Ru (P6₃/mmc), periodically ordered alloy containing 1 Ir_Ru per 16 Ru lattice sites, neutral Ru₁₅Ir supercell, space group P-6m2, uniaxial tension along [0001], all other stress components relaxed by r2SCAN → transverse strain (perpendicular to the load and to [2-1-10], at 1% tensile strain) -0.2 %, transverse strain (perpendicular to the load and to [2-1-10], at 2.5% tensile strain) -0.5 %, transverse strain (perpendicular to the load and to [2-1-10], at 5% tensile strain) -1.0 %, transverse strain (perpendicular to the load and to [2-1-10], at 7.5% tensile strain) -1.3 %, transverse strain (perpendicular to the load and to [2-1-10], at 8.8% tensile strain) -1.5 %, transverse strain (perpendicular to the load and to [2-1-10], at 10% tensile strain) -1.7 %
RuSi (Pm-3m), compression ∥ [100], all other σ_ij = 0 by r2SCAN (remark: past the first instability in r2SCAN) → transverse strain (perpendicular to the load and to [010], at 12% compressive strain) 3.3 %, transverse strain (perpendicular to the load and to [010], at 14% compressive strain) 4.1 %, transverse strain (perpendicular to the load and to [010], at 16% compressive strain) 5.9 %, transverse strain (perpendicular to the load and to [010], at 17% compressive strain) 7.1 %, transverse strain (perpendicular to the load and to [010], at 18% compressive strain) 8.4 %